Calculated properties

Within DFT-PBEsol, a neutral Ge interstitial in Ge3SSeTe (space group Cm) (24-atom cell, from the pure elements) is found to have a formation energy E_f of 2.2 eV.

A neutral Pd vacancy (13-fold site) in Ti4CrPd3 (space group P4/mmm) (32-atom cell, from the pure elements) was studied in DFT-PBEsol, where its formation energy E_f equals 2.5 eV.

A neutral Al-on-Sb antisite in In5AlP4Sb2 (space group Pmm2) (24-atom cell, from the pure elements) was studied in hybrid DFT (HSE06) (remark: doubtful: it includes the strain energy of another functional's geometry), where its formation energy E_f equals 2.3 eV.

A neutral missing W atom in tetragonal TiWPt2Si4 (space group P4/mmm) (32-atom supercell, elemental reference states) was studied in MACE-MPA-0 (machine-learned potential), where its formation energy E_f equals 0.6 eV.

A neutral missing Ni atom in trigonal CoPtNiSi6 (space group P3m1) (36-atom supercell, elemental reference states) was studied in MACE-MPA-0 (machine-learned potential), where its formation energy E_f equals 2.4 eV.

Within hybrid DFT (HSE06), a neutral missing Ba atom (next to 4 Au and 3 Cu) in orthorhombic Ba2AuCu (space group Pmc21) (32-atom supercell, elemental reference states) (remark: doubtful: it includes the strain energy of another functional's geometry) is found to have a formation energy E_f of 1.6 eV.

Within DFT (LDA), neutral Mn on the Ga site in trigonal MoMnGaN (space group P-3m1) (32-atom supercell, elemental reference states) (remark: doubtful: it includes the strain energy of another functional's geometry) is found to have a formation energy E_f of 0.9 eV.

Within MACE-MPA-0 (machine-learned potential), the neutral Li interstitial in orthorhombic LaYbO3 (space group Pnma) (40-atom supercell, elemental reference states) is found to have a formation energy E_f of -3.0 eV.

Neutral Ga on the P site (site 2 of 2) in orthorhombic GaAl6P4As3 (space group Imm2) (28-atom supercell, elemental reference states) was studied in DFT (LDA) (remark: doubtful: it includes the strain energy of another functional's geometry), where its formation energy E_f equals 3.3 eV.

Within DFT-PBEsol, a neutral missing Ge atom in orthorhombic Y3GeC (space group Cmcm) (30-atom supercell, elemental reference states) is found to have a formation energy E_f of 2.7 eV.

Within r²SCAN+rVV10, a neutral missing Te atom (next to 1 La and 5 Y) in orthorhombic LaY3Te4 (space group Cmmm) (48-atom supercell, elemental reference states) is found to have a formation energy E_f of 3.7 eV.

A neutral missing Be atom (10-fold site) in tetragonal Be12Mo (space group I4/mmm) (52-site supercell, μ_Mo at the Mo-rich limit) was studied in hybrid DFT (HSE06) (remark: doubtful: it includes the strain energy of another functional's geometry), where its formation energy E_f equals 1.6 eV.

Within OFR2, the neutral As self-interstitial in trigonal As (space group P-3m1) (36-atom supercell, elemental reference states) (remark: doubtful: it includes the strain energy of another functional's geometry) is found to have a formation energy E_f of 1.8 eV.

Within PET-OMat-S (machine-learned potential), a neutral In vacancy in AgInS2 (space group R3m) (28-atom cell, from the pure elements) is found to have a formation energy E_f of 3.4 eV.

Within DFT (r2SCAN), neutral Rh on the Bi site (site 3 of 4) in tetragonal Y4Rh3Bi8 (space group P-4m2) (30-atom supercell, elemental reference states) (remark: doubtful) is found to have a formation energy E_f of 2.2 eV.

Within DFT (r2SCAN), a neutral missing Pd atom (next to 12 Pd) in cubic Pd7Al (space group Fm-3m) (32-site supercell, μ_Al at the Al-rich limit) is found to have a formation energy E_f of 1.0 eV.

A neutral missing Ge atom (next to 3 Au and 1 Ge) in monoclinic Ba4Au5Ge3 (space group Cm) (36-atom supercell, elemental reference states) was studied in DFT-PBEsol, where its formation energy E_f equals 1.4 eV.

Within DFT-PBEsol, neutral C on the N site (next to 6 Ta) in trigonal TaMoCN (space group P3m1) (32-atom supercell, elemental reference states) is found to have a formation energy E_f of 2.1 eV.

A neutral missing Co atom in orthorhombic Na2AuCoO4 (space group Amm2) (32-atom supercell, elemental reference states) was studied in DFT-PBEsol (remark: not the ground state), where its formation energy E_f equals 4.1 eV.

Within N12, neutral Cu on the Mn site in stannite CuMn2InSe4 (32-atom supercell, elemental reference states) (remark: doubtful: it includes the strain energy of another functional's geometry) is found to have a formation energy E_f of 0.3 eV.

Within PET-MAD-S 1.6 (machine-learned potential), a neutral missing As atom (site 1 of 3) in trigonal Ga5AlAs6 (space group P31m) (36-atom supercell, elemental reference states) is found to have a formation energy E_f of 3.8 eV.

A neutral missing Ti atom in cubic TiPd7 (space group Fm-3m) (32-site supercell, μ_Ti at the Ti-rich limit) was studied in PET-MAD-S 1.6 (machine-learned potential), where its formation energy E_f equals 3.0 eV.

A neutral Ti-on-V antisite in Ti2VO6 (space group P42/mnm) (36-atom cell, from the pure elements) was studied in hybrid DFT (HSE06) (remark: doubtful: it includes the strain energy of another functional's geometry), where its formation energy E_f equals -2.0 eV.

Within BEEF-vdW, neutral Nb on the Co site (site 2 of 2) in tetragonal TiTaNb2Co8 (space group P-4m2) (24-atom supercell, elemental reference states) (remark: doubtful: it includes the strain energy of another functional's geometry) is found to have a formation energy E_f of 0.6 eV.

A neutral missing vanadium atom in monoclinic AgVF6 (space group C2/m) (32-atom supercell, elemental reference states) was studied in DFT (r2SCAN) (remark: doubtful: it includes the strain energy of another functional's geometry), where its formation energy E_f equals 16.3 eV.

Within DFT (r2SCAN), a neutral In-on-Ag antisite in ScAg2In (space group Fm-3m) (64-atom cell, from the pure elements) (remark: doubtful) is found to have a formation energy E_f of 0.1 eV.

Within r²SCAN+D4, a neutral missing Ga atom (site 2 of 7) in rhombohedral Ga7AlAs7Sb (space group R3m) (48-atom supercell, elemental reference states) (remark: doubtful: it includes the strain energy of another functional's geometry) is found to have a formation energy E_f of 1.8 eV.

A neutral As-on-Hf antisite in YHfCoAs2 (space group P63mc) (30-atom cell, from the pure elements) was studied in WC (remark: doubtful: it includes the strain energy of another functional's geometry), where its formation energy E_f equals 2.7 eV.

Within SOGGA11, a neutral missing Ti atom in tetragonal TiAu2Sn (space group P4/mmm) (32-atom supercell, elemental reference states) (remark: doubtful: it includes the strain energy of another functional's geometry) is found to have a formation energy E_f of 1.2 eV.

Neutral Si on the Mo site in tetragonal WMoGe2Si2 (space group P4/mmm) (24-atom supercell, elemental reference states) was studied in DFT-PBEsol, where its formation energy E_f equals 4.4 eV.

Neutral Pt on the Ge site (site 1 of 3) in tetragonal Ca2Pt3AgGe4 (space group P-4m2) (30-atom supercell, elemental reference states) was studied in DFT (LDA) (remark: doubtful: it includes the strain energy of another functional's geometry), where its formation energy E_f equals 0.7 eV.

The neutral Cu interstitial in rhombohedral In4GaAlN6 (space group R3) (24-atom supercell, elemental reference states) was studied in N12 (remark: doubtful: it includes the strain energy of another functional's geometry), where its formation energy E_f equals 3.2 eV.